{"compound": "SrMgAl2Sn", "space_group": "Imm2", "method": "r2SCAN meta-GGA", "mean Bader basin volume (Sr) [Å³]": 21.0, "mean Bader basin volume (Mg) [Å³]": 7.7, "mean Bader basin volume (Al) [Å³]": 26.4, "mean Bader basin volume (Sn) [Å³]": 44.0}
{"compound": "NaTl2TmF6", "space_group": "C2/m", "method": "r2SCAN meta-GGA", "mean Bader basin volume (Na) [Å³]": 7.8, "mean Bader basin volume (Tl) [Å³]": 28.0, "mean Bader basin volume (Tm) [Å³]": 11.7, "mean Bader basin volume (F) [Å³]": 15.2}